First-principles data

cubic perovskite SrNbO3, (211) slab; DFT-r2SCAN; surface formation energy: 1.48 J/m2
NbBO4 (I41/amd, #141); DFT-r2SCAN; crystal density: 5.23 g/cc; decomposition energy (negative if stable): -53 meV/atom; atomization energy per atom: 6.80 eV per atom [experiment: density = 5.27 g/cm³ (zircon type, X-ray density)]
C16H15N3 (P-1, #2); G0W0@r²SCAN, before the exciton; calculated G0W0 band gap without excitonic effects: 4.29 eV
Sc3GeN2 (P63/mmc, #194), (10-10) slab; r²SCAN+rVV10; surface formation energy: 1.62 J/m2